DFT results

Crystal; Symmetry; Functional; Mean atomic volume [Å3/atom]
ZrScSi₂As₂; #99; PET-MAD-S 1.6 (machine-learned potential); 18.3
NiCo₃Rh₂Ti₂; #69; PET-MAD-S 1.6 (machine-learned potential); 12.1